| Compound | Space group | System | Functional | Remark | Result |
|---|---|---|---|---|---|
| anatase TiO2 | I41/amd | N on O's site, net spin 0 μB at charge +7 and 1 μB at charge +6 | DD-r2SCAN + one-dimensional multiphonon theory with HSE06 coupling | it has rearranged away from the named sites; the same atoms are lower as another defect; one charge is never the lowest (negative U); an unsure charge correction; one vibration describes it poorly; from an extrapolated curve; other routes probably dominate; such values missed their lab check badly, and real capture can be far faster | direct nonradiative multiphonon electron capture cross section at T = 300 K, initial charge state +7 5.1e-15 cm² |
| m-HfO2 | - | (Ti_Hf + H_i) complex, total spin moment of 1 μB in the 0 charge state and 0 μB in the -1 charge state, with a metastable structure in the 0 charge state | DD-r2SCAN + one-dimensional multiphonon theory with HSE06 coupling | one charge is never the lowest (negative U); a lower electronic state was found; one vibration describes it poorly; such values missed their lab check badly, and real capture can be far faster | direct nonradiative multiphonon electron capture cross section at T = 300 K, initial charge state 0 1.1e-23 cm² |
| AlN | - | Sr_Al, total spin moment of 3 μB in the +2 charge state and 2 μB in the +1 charge state, with a metastable structure in the +1 charge state | r2SCAN + one-dimensional multiphonon theory with HSE06 coupling | the spin is unsure; one charge would lose its carrier to a band; such values missed their lab check badly, and real capture can be far faster | hole capture cross section by direct multiphonon emission at 300 K for the defect in charge state +1 3.3e-23 cm² |
| alpha-Al2O3 | - | Hg_Al, total magnetic moment 1 μB for q = 0 and 0 μB for q = -1 | r2SCAN + one-dimensional multiphonon theory with HSE06 coupling | the carrier changes its orbital on the way; from an extrapolated curve; other routes probably dominate; such values missed their lab check badly, and real capture can be far faster | hole capture cross section by direct multiphonon emission at 300 K for the defect in charge state -1 1.3e-17 cm² |
| β-SiC | - | Si_C, total magnetic moment 1 μB for q = +1 and 0 μB for q = 0 | r2SCAN + one-dimensional multiphonon theory with HSE06 coupling | other routes probably dominate; such values missed their lab check badly, and real capture can be far faster | direct nonradiative multiphonon electron capture cross section at T = 300 K, initial charge state +1 1.5e-22 cm² |
| GaN | - | (Li_Ga + Sc_Ga) complex, total magnetic moment 1 μB for q = -1 and 0 μB for q = -2 | HISS + one-dimensional multiphonon theory with HSE06 coupling | from an extrapolated curve; other routes probably dominate; near or past the s-wave limit, so it only shows fast capture; such values missed their lab check badly, and real capture can be far faster | hole capture cross section by direct multiphonon emission at 300 K for the defect in charge state -2 1.6e-14 cm² |